Simulation summary

DD-r²SCAN gives Ir in an interstitial position in m-HfO2 (μ_tot(q = +5) = 2 μB, μ_tot(q = +4) = 1 μB) (remark: an unsure charge correction; such values missed their lab check) an emission width at 0 K (electron capture at charge +5) of 0.50 eV.
harmonic transition-state theory on optB88-vdW//rev-vdW-DF2 gives the elementary step MoF6(ads) + H(ads) → MoF5(ads) + HF(ads) on the Si-terminated (110) surface of Mo5Si3 (remark: the same calculation in rev-vdW-DF2 missed its lab check on barriers; a much lower path may exist; DFT didn't follow the whole path) a log10 of the forward rate constant in s⁻¹ (200 °C, per site at unit coverages) of -5.4, a log10 of the forward rate constant in s⁻¹ (300 °C, per site at unit coverages) of -2.3, a log10 of the forward rate constant in s⁻¹ (400 °C, per site at unit coverages) of -0.1 and a log10 of the backward rate constant in s⁻¹ (300 °C, per site at unit coverages) of -0.6.
RPBE-D3//r²SCAN+rVV10 gives SiMe3Cl adsorbed on amorphous InGaZnO4 with 6.9 OH per nm² (coverage 0.86 per nm², reacted: split into SiC3H9 (on O) and Cl (on In), 1 Si-Cl bond opened) (remark: not checked against measurements; one small patch, and a learned potential made the glass; the surface is metastable, as it has a lower form; other products may be lower) a reactive adsorption energy from the gas (negative if exothermic) of -1.52 eV.
optB88-vdW//rev-vdW-DF2 predicts that CH2NH/NiAl(110) with mixed Al/Ni termination (remark: the same calculation in rev-vdW-DF2 missed its lab check on binding energies) has a harmonic free energy of adsorption at 10 Pa (200 °C) of 0.14 eV, a harmonic free energy of adsorption at 10 Pa (300 °C) of 0.41 eV and a harmonic free energy of adsorption at 10 Pa (400 °C) of 0.68 eV.
optB88-vdW//rev-vdW-DF2 predicts that the reaction cyclo[C(CHC)CCCHCH]* → CCHCHC(C)CHC* on Ir(111) (remark: not checked against measurements) has a reaction energy (each species adsorbed separately) of -0.80 eV.
CCSD(T)//ωB97X-D3(BJ) predicts that the gas-phase dissociative ionization e⁻ + SeH(vinyl) → SeH + C2H3⁺ + 2 e⁻ (remark: not checked against measurements) has a thermochemical threshold energy at 0 K of 11.69 eV.
DFT (PBEsol) gives zinc blende GaN with Ca on 4.17% of the cation sites and Zr on 4.17% of the cation sites (stress-free, one quasi-random Ga44Ca2Zr2N48 cell) (remark: not checked against measurements) a lattice constant a of 4.547 Å.
ωB97M-V/SMD//B3LYP-D4 predicts that water attack on the SiN_x model cluster Si(NH2)3-NHSiF3 in the aqueous phase with rupture of the Si–N bond (neat H₂O, 3 added explicit H₂O, associative route other than the lowest-lying one located) (remark: this method missed its lab check; ωB97M-V's Si-N barriers are far below those from measured etch rates) has a Gibbs energy barrier at 25 °C (largest rise from the reactants or any minimum reached first) of 90.7 kJ/mol.
DFT (r2SCAN) gives an O atom (bonded to 2 In and 1 Ga; 2.41 Å from the defect) at an O vacancy (charge +2; the missing O was bonded to 2 In and 1 Ga; nearest metals In at 2.0 Å, In at 2.4 Å, Ga at 2.6 Å, Ga at 3.0 Å and Ga at 3.4 Å) in amorphous In-Ga-Zn oxide (In:Ga:Zn = 3:2:1) (remark: such values missed their lab check; a learned potential made the glass) a quadrupole coupling C_Q of ¹⁷O of 4.97 MHz and a field-gradient asymmetry η of 0.51.
PBEsol on r²SCAN geometries predicts that an interstitial Al impurity in hydrogenated silicon carbonitride dielectric (amorphous SiCN:H, [H] = 21 at.%) (most stable site in each amorphous cell, cell-averaged) (remark: not checked against measurements; the glass is a bond-switching model; the guest binds to a flaw of the glass in some cells; inside a band) has a transition level above valence band (+3/+1) of -0.14 eV.
r²SCAN+rVV10 predicts that a free-standing (01-11) film of 6 cation layers cut from hexagonal (P-3m1) La2O3 (planes indexed in a 3.9 × 3.9 × 6.1 Å lattice, (2×1) surface mesh, loading of 5 H2O/55 Å² on each face) (remark: not checked against measurements) has a mean cation Bader charge in cation layer 1 (counted from the surface, mean of both faces) of 2.15 e, a mean cation Bader charge in cation layer 2 (counted from the surface, mean of both faces) of 2.09 e and a mean cation Bader charge in cation layer 3 (counted from the surface, mean of both faces) of 2.08 e.
transition-state theory on rev-vdW-DF2//r²SCAN+rVV10 predicts that the reaction Ta(NtBu)(NMe2)3 → C10H26N4Ta* + H* (by C-H scission; Ta(NtBu)(NMe2)3 = (tert-butylimido)tris(dimethylamido)tantalum) at a full inhibitor layer of aniline (bound by aniline → C6H6N* + ½ H2; 2.0 per nm²) on bare W(110) (1.48 nm² cell, gas at 10 Pa) (remark: not checked against measurements; with estimated vibrations) has a Arrhenius activation energy of the reaction from the adsorbed state (250 °C) of 0.33 eV, a log10 of the rate constant of the reaction from the adsorbed state in s⁻¹ (250 °C) of 6.0, a log10 of the reverse rate constant in s⁻¹ (250 °C) of 5.6 and a log10 of the reaction probability per collision (250 °C) of -5.7.